Simulation summary

formula & case & theory & remark & result \\
\hline
elementary step Al(CH$_3$)$_3$Cl* + RuCl(CO)$_3$* → Ru(CH$_3$)Cl(CO)$_3$* + Al(CH$_3$)$_2$Cl* on Al/Ru-terminated RuAl(110) & - & rev-vdW-DF2 & this method missed its lab check; the barrier may be far too high, as the path may not begin at the reactant's lowest pose; only an estimate, as no saddle converged & reaction barrier referenced to the separately adsorbed reactants 1.13 eV \\
the reaction MoO2F2* + Si* → MoO2F* + SiF* on Mo(110) precovered with 10.7 Si per nm² & 1.12 nm² cell & r2SCAN+rVV10//rev-vdW-DF2 & the same calculation in rev-vdW-DF2 missed its lab check on clean surfaces' barriers; the surface itself rearranges; an adsorbed state may be short-lived & reaction barrier referenced to the separately adsorbed reactants 0.44 eV \\
the reaction ZrCp2Cl2* + H* → ZrCpCl2* + CpH* on Si-terminated ZrSi2(021) (axes c < a < b) & - & rev-vdW-DF2 & this method missed its lab check; the barrier may be far too high, as the path may not begin at the reactant's lowest pose; DFT didn't follow the whole path & reaction barrier referenced to the separately adsorbed reactants 1.50 eV \\
reaction Rh(acac)(CO)2* + O* → Rh(CH3C(O)CHC(CH2)O)(CO)2* + OH* on Rh(100) & acac: acetylacetonate & rev-vdW-DF2 & this method missed its lab check & reaction barrier referenced to the separately adsorbed reactants 0.92 eV \\
Si$_3$H$_8$* + I* → SiH$_3$SiH$_2$SiH$_2$* + HI* on Si-terminated tetragonal MoSi$_2$(112) at a precoverage of 5.6 I/nm² & 1.24 nm² cell & RPBE//rev-vdW-DF2 & the surface itself rearranges; the layer rearranges into a higher form than its reference, and a lower one may exist; the barrier may be far too high, as the path may not begin at the reactant's lowest pose; the search may have missed a lower arrangement of the layer & reaction barrier referenced to the separately adsorbed reactants 1.89 eV; activation barrier for the back reaction starting from separately adsorbed products 1.12 eV \\
the reaction Ir(acac)3* + H* → Ir(acac)2* + Hacac* on Ir(100) & Hacac: acetylacetone (enol), acac: acetylacetonate & r2SCAN+rVV10//rev-vdW-DF2 & the same calculation in rev-vdW-DF2 missed its lab check; only an estimate, as no saddle converged & reaction barrier referenced to the separately adsorbed reactants 2.43 eV \\
SiCH3(ads) + H(ads) → CH4(ads) + Si(ads) on Si-terminated Mo5Si3(110) & - & RPBE//rev-vdW-DF2 & a lower path, on which other bonds change too, may exist & reaction barrier referenced to the separately adsorbed reactants 2.60 eV \\
reaction Ru(acac)2(CO)2* + H* → Ru(acac)(CO)2* + Hacac* on Ru(10-11) & Hacac: acetylacetone (enol), acac: acetylacetonate & r2SCAN+rVV10//rev-vdW-DF2 & the same calculation in rev-vdW-DF2 missed its lab check; the path may rise further; the barrier may be far too high, as the path may not begin at the reactant's lowest pose; only an estimate, as no saddle converged & reaction barrier referenced to the separately adsorbed reactants 1.97 eV \\
reaction Hf(N(CH3)2)3(NH2)(Cp)* + H* → Hf(N(CH3)2)2(NH2)(Cp)* + HN(CH3)2* on Hf/N-terminated HfN(100) & - & r2SCAN+rVV10//rev-vdW-DF2 & the same calculation in rev-vdW-DF2 missed its lab check; a much lower path may exist & reaction barrier referenced to the separately adsorbed reactants 2.10 eV \\
step in which adsorbed Co(CH$_2$CHCH$_2$)(CO)$_3$ and adsorbed O react to give adsorbed Co(CH$_2$CHCH)(CO)$_3$ and adsorbed OH on Co(0001) & - & rev-vdW-DF2 & this method missed its lab check; a ligand is bound by another atom than usual & reaction barrier referenced to the separately adsorbed reactants 1.18 eV \\
reaction Pt(Cp)* + O* → Pt(cyclo[CCHCHCHCH])* + OH* on Pt(111) & - & RPBE//rev-vdW-DF2 & - & reaction barrier referenced to the separately adsorbed reactants 1.71 eV \\
reaction Al(C2H5)3* + ZrCpCl3* → Al(C2H5)3Cl* + ZrCpCl2* on Al-terminated D023-ZrAl3(110) & - & rev-vdW-DF2 & this method missed its lab check & reaction barrier referenced to the separately adsorbed reactants 0.78 eV \\
the reaction MoF6* + H* → MoF5* + HF* on Si-terminated Mo3Si(110) precovered with 14.8 H per nm² & 1.35 nm² cell & rev-vdW-DF2 & this method missed its lab check on clean surfaces' barriers; the layer rearranges into a higher form than its reference, and a lower one may exist & reaction barrier referenced to the separately adsorbed reactants 1.87 eV; change in apparent activation energy relative to the clean surface, both measured from the gas phase 0.39 eV \\
reaction TiCpCl3* + H* → TiCpCl2* + HCl* on N/Ti-terminated TiN(100) & - & r2SCAN+rVV10//rev-vdW-DF2 & the same calculation in rev-vdW-DF2 missed its lab check; an adsorbed state has a lower form, perhaps behind a barrier; only an estimate, as no saddle converged; a reactant or product has no intact minimum & reaction barrier referenced to the separately adsorbed reactants 0.81 eV \\
reaction NH* + O* → OH* + N* on Si/Ti-terminated C54-TiSi2(131) (axes a < b < c) & - & r2SCAN+rVV10//rev-vdW-DF2 & the same calculation in rev-vdW-DF2 missed its lab check & reaction barrier referenced to the separately adsorbed reactants 2.12 eV \\
the reaction MoH2Cp2* + H* → MoHCp2* + H2* on Mo/N-terminated β-Mo2N(001) & - & r2SCAN+rVV10//rev-vdW-DF2 & the same calculation in rev-vdW-DF2 missed its lab check; an adsorbate's ring lies on the surface, and has nearly left its metal; only an estimate, as no saddle converged & reaction barrier referenced to the separately adsorbed reactants 2.44 eV \\